With DFT-PBE, we obtain for Pb3SiGe2Cl18 (R32) (remark: doubtful: it includes the strain energy of another functional's geometry) a PbGeCl6–PbSiCl6 mixing energy (P312 endmembers as reference) of -0.017 meV/atom.